crystal; case; functional; remark; result
amorphous In-Ga-Zn oxide (In:Ga:Zn = 3:1:2); "O atom (neighbours Ga at 1.90 Å (which has 4 O), Zn at 1.96 Å (3 O), Zn at 2.08 Å (4 O), In at 2.26 Å (5 O); 2.98 Å from the defect) at an O vacancy (charge +2; the missing O was bonded to 1 In and 2 Zn; nearest metals Zn at 2.2 Å, In at 2.6 Å, Zn at 2.9 Å, Zn at 3.2 Å and In at 3.2 Å)"; r2SCAN; "not checked against measurements; a learned potential made the glass; without the cell's charged background, about 0.2 eV higher per unit of positive charge; with the core hole its sign may differ"; "initial-state oxygen 1s core-electron binding energy minus its mean value in the film without defects 1.24 eV; O 1s BE shift (initial state only, same atom, defective minus pristine) 0.53 eV"
gaseous AlCl2; name: aluminium dichloride; binary-encounter-Bethe (BEB) theory on Hartree-Fock orbitals with an ωB97M-V threshold; not checked against measurements; "total electron-impact ionization cross section at the peak 9.18 Å²; electron energy at the peak of the ionisation cross section 64 eV"
chlorinated m-HfO2(-111) with 9.2 Cl/nm²; reaction HfBr* + 3 Cl* → Hf vacancy + HfCl3Br(g) at a top Hf atom (originally bonded to 4 O and 3 Cl), 1.31 nm² cell; r2SCAN+rVV10; "not checked against measurements; includes the strain of a crowded layer; may include a rearrangement of the surface"; desorption energy of the volatile etch product 1.55 eV
amorphous TiO2 surface with an OH density of 4.1 nm⁻²; "bis(ethylcyclopentadienyl)ruthenium adsorbed on a full inhibitor layer of aniline (bound by aniline + OH* → C6H6N* + H2O; 2.7 per nm²), less one molecule per cell,, 1.46 nm² cell"; HSE06-D3(BJ)//r2SCAN+rVV10; "not checked against measurements; one patch of a glass that a learned potential made"; E_ads of the molecule (negative = bound) -1.28 eV
a-InGaZnO4 (cooling rate 270 K/ps); "O atom (bonded to 1 In and 2 Ga; 2.71 Å from the defect) at an O vacancy holding one H (charge +1; as H on metal; the missing O was bonded to 1 In, 1 Ga and 2 Zn; nearest metals Zn at 1.6 Å, In at 2.2 Å, Zn at 2.6 Å, Ga at 3.1 Å and In at 3.4 Å)"; r2SCAN; "not checked against measurements; a learned potential made the glass; includes a lasting rearrangement of the glass; without the cell's charged background, about 0.2 eV higher per unit of positive charge; with the core hole its sign may differ"; "initial-state oxygen 1s core-electron binding energy minus its mean value in the film without defects -0.14 eV; O 1s BE shift (initial state only, same atom, defective minus pristine) -0.54 eV"
the gas-phase dissociation C2F3Br⁺ → CF2CBr + F⁺; parent molecule: bromotrifluoroethylene; ωB97M-V//ωB97X-D3(BJ); not checked against measurements; ΔE of dissociation at 0 K 13.10 eV
polar Pca2₁ phase of ZrO2 with 18.8 cat.% Fe and compensating vacancies on 4.69% of O sites; stress-free, one quasi-random Zr26Fe6O61 cell; r2SCAN+rVV10; -; "volume/cation 33.38 Å^3; mean polar displacement of the anions from their fluorite sites 0.248 Å; net cell spin moment with initial moments aligned parallel 30 μ_B"
rutile tin dioxide; Mg_Sn center, charge +1, spin 3/2, about Cs symmetry, nucleus: Sn with 6 O at 2.06 to 2.10 Å, 4.26 Å from the atom with the most spin, mean of 2 alike; HSE06; "a lower, rearranged state exists; the ground state is unsure; the isotropic part lacks core polarization"; "tin-119 hyperfine tensor eigenvalue with the smallest absolute value 6.12 MHz; ¹¹⁹Sn hyperfine A-tensor eigenvalue with the second-largest absolute value 7.18 MHz; largest-magnitude principal value of the ¹¹⁹Sn hyperfine tensor 7.27 MHz"
W in place of one N atom in the top plane of the N-terminated ε-TaN(10-11) surface; W relaxes off the site; r2SCAN+rVV10 on rescaled rev-vdW-DF2 geometries; "the same calculation in rev-vdW-DF2 missed its lab check on pure metals; reference state: metastable, as a structure with a displaced host atom lies over 1 eV lower"; solute segregation energy (zero at the corresponding site 4.8 Å deep, negative where this site is more stable) -5.48 eV
amorphous SiO2 with 4.1 OH per nm²; "reaction O-H* + Hf(NMe2)4 → O-Hf(NMe2)3* + HNMe2 (Hf(NMe2)4 = tetrakis(dimethylamido)hafnium) at a full inhibitor layer of butylphosphonic acid (bound by BuPO3H2 + OH* → PC4H10O3* + H2O; 3.4 per nm²), less one molecule per cell,, 1.45 nm² cell, gas at 10 Pa"; transition-state theory on ωB97M-V//r2SCAN+rVV10; "not checked against measurements; a higher saddle may lie on the way; an unconfirmed saddle; one patch of a glass that a learned potential made; the separated products may be too high; the slab has a lower form; with estimated vibrations"; "log10 of the net rate per site in s⁻¹ at 150 °C, for this reaction in the absence of competing ones 4.1; log10 of the net rate per site in s⁻¹ at 250 °C, for this reaction in the absence of competing ones 4.1; log10 of the net rate per site in s⁻¹ at 350 °C, for this reaction in the absence of competing ones 3.9"
amorphous WO3 surface (4.1 OH nm⁻²) representing the native oxide on W compared with the amorphous SiO2 surface (4.1 OH nm⁻²); initial uptake of Hf(NO3)4 with no inhibitor, precursor at 10 Pa; transition-state theory on r2SCAN+rVV10 (no better than guessing on published processes); "this method missed its lab check on sticking probabilities; first steps on ideal surfaces, not a film's selectivity; one patch of a glass that a learned potential made; the limits are for a further step that takes 1 s or no time; the slab has a lower form; this approach missed its lab check on selectivity; uptake on oxidised W may be too high"; "lower bound of log10 of the oxidized-W-to-SiO2 uptake-rate ratio at 150 °C 0.0; upper limit of log10 of the uptake rate on oxidized W over that on SiO2 at 150 °C 1.8"
gaseous InFI; name: fluoroiodoindium; ωB97X-D3(BJ); -; energy of zero-point vibrations 0.053 eV
gas-phase reaction AlH2Me → AlH2 + Me; -; PBE0-D3(BJ); -; "length of the Al-C bond to the dissociating ligand before dissociation 1.949 Å; total Wiberg-Mayer bond order to the dissociating ligand 0.86; relaxed stretching force constant of the bond being broken 232 N/m; Σq_Bader over the atoms of the leaving ligand, reactant state -0.75 e; D_e to unrelaxed fragments 384 kJ mol⁻¹"
Si substituting for Ti at the coincidence interface of C54 TiSi2(001) with Si-terminated 3C-SiC(111); substituting for Ti 1.1 Å from the interface plane, one antisite atom per 0.59 nm², matched at 3:7 surface cells, rotated by 10.7°, SiC strained by 1.6% and 1%, with a the shortest axis and c the longest; r2SCAN; "not checked against measurements; an idealized interface, with no sites tried inside the SiC; the antisite atom relaxes over 1 Å off that site"; segregation energy E_seg (zero: solute substituting in bulk TiSi2, negative: bound) -2.53 eV
silicon-I; Sn_Si-N_i pair, in its lowest form at each charge; HSE06; -; "charge-state transition level (0/-) referenced to the VBM 1.04 eV; pressure coefficient of the (0/-1) charge transition level with respect to the valence band edge -18 meV/GPa; pressure coefficient of the (0/-1) transition level relative to the conduction band, as depth below the CBM 0 meV/GPa"
O on N's site in a stack of amorphous ZrO2 between TiN(001) electrodes; in the electrode's outer plane at interface 1, at a site bonded to 5 Ti, 8.6×10¹³ per cm²; HSE06; "one site in one model; the oxide holds a little charge at the Fermi level; only its sign was checked against measurements"; ΔΦ_B,n (> 0 when the effective work function increases) -0.07 eV